First-principles data

## wurtzite Al0.67Sc0.33N with Zn on 18.8% of the cation sites and compensating vacancies on 6.25% of the N sites, stress-free, one quasi-random Al23Sc16Zn9N45 cell
GGA-PBEsol results
open-circuit LA velocity along c, vL^D: 7.11 km s⁻¹

## W((CH3)3CN)(N(CH3)2) adsorbed on W(110)
optB88-vdW//rev-vdW-DF2 results
remark: the same calculation in rev-vdW-DF2 missed its lab check
formation energy relative to W(s), CH₄(g), NH₃(g) and H₂(g): 2.07 eV

## amorphous Ga-Zn oxide (Ga:Zn = 1:1), O atom (bonded to 2 Ga and 1 Zn; 2.73 Å from the defect) at interstitial H (charge -1; as H on metal; nearest metals Zn at 1.7 Å, Zn at 1.8 Å, Ga at 2.5 Å, Zn at 3.1 Å and Ga at 3.3 Å)
r²SCAN results
remark: such values missed their lab check; a learned potential made the glass; usually not the lowest form at this charge
electric quadrupole coupling constant C_Q of the O-17 nucleus: 5.98 MHz
asymmetry parameter η of the electric field gradient tensor: 0.52

## surface reaction BH_ad → B_ad + H_ad on Rh(111) in the presence of 13.9 preadsorbed F per nm², slab area 1.01 × 10⁻¹⁴ cm² per cell
rev-vdW-DF2 results
remark: not checked against measurements; an adsorbed state may be short-lived; an adsorbed atom has sunk below the surface
energy of reaction with all species adsorbed separately: 1.47 eV